crystal; space group; system; experimental value; functional; remark; result
Co2PdPt; No. 47; +0.75% biaxial strain in the (001) plane; -; PBEsol; -; mean atomic volume 12.9 Å^3/atom
AlAs5Ga5P; No. 156; -; -; r²SCAN; doubtful: it includes the strain energy of another functional's geometry; formation enthalpy -0.48 eV per atom
Al4CuPt; No. 123; -; -; PBEsol; doubtful: the k-mesh, or the interpolation on it, may be too coarse; DOS within ~0.2 eV of EF 0.363 states/eV per atom
Nb2P5Ta3; No. 8; -; -; LDA; doubtful: it includes the strain energy of another functional's geometry; formation enthalpy -1.07 eV per atom
Sb2Zn; No. 205; -; -; optB88-vdW; -; DOS within ~0.4 eV of EF 0.547 states/eV per atom
Ga5AlN6; R3; -; -; PBEsol; -; "unit cell dimension a 5.488 angstrom; lattice parameter c 15.47 angstrom; calculated density 5.674 g/cm3; ⟨dNN⟩ 1.923 angstrom"
Fe; No. 225; +4.5% biaxial strain in the (110) plane; unstrained Fe (Im-3m): saturation moment per atom = 2.22 μB (ground state); PBE; -; magnetization M 2.60 Bohr magnetons per atom
WMo3S4Se4; P3m1; +5.4% shear strain between [11-20] and [1-100]; -; PBE+D3(BJ); -; calculated band gap Eg 0.29 eV